Calculated properties

Formula & Space group & Case & Functional & Remark & Result \\
\hline
CaSi7N10 & Pc & (001) surface & r2SCAN meta-GGA & may be polar & surface energy 2.38 J/m2 \\
Eu2CdTl & Fm-3m & - & r²SCAN+rVV10 & - & net moment 0.00 μB/atom \\
ScNi4Zn & F-43m & (110) surface, slab: large & RPBE & - & adsorption energy of S by RPBE -1.833 eV \\
CaCu & P21/m & - & r2SCAN meta-GGA & - & energy of formation -0.11 eV/atom \\